| Formula | Space group | Theory | Result |
|---|---|---|---|
| AlPSiS | P3m1, trigonal | LDA | lowest q = 0 optical phonon frequency ν$_{opt}$ (minus sign if imaginary) 90.47 cm-1; mean high-frequency relative permittivity 7.945; static refractive index n(0) averaged over directions 2.819 |
| ZrCuAl$_{2}$ | P4/mmm, tetragonal | HSE06 | lowest q = 0 optical phonon frequency ν$_{opt}$ (minus sign if imaginary) 109.1 cm-1 |